Calculated properties

TASK run on oxygen interstitial near the heterointerface of an amorphous HfO2 film on amorphous In2O3, in amorphous In2O3, 6.8 Å away from interface 1, relaxed coordination 1 × In + 2 × O in charge state +2 and 4 × In in charge state -2 (remark: one site in one model; the glass itself may hold the carrier; includes a wider rearrangement of the stack; the defect moves or rebonds away from this site; its depth differs with its charge; the same calculation in HSE06 missed its lab check) finished: defect level (0/-2) above EV of a-In2O3 = 1.25 eV